DFT results

1. Ca-Mg-Zn compound Ca₂Mg₃Zn (space group P6₃/mmc, No. 194): r²SCAN density 2.35 g/cm³, energy above competing phases 19 meV/atom, cohesive energy 1.95 eV/atom, states at Fermi level 0.56 per eV per atom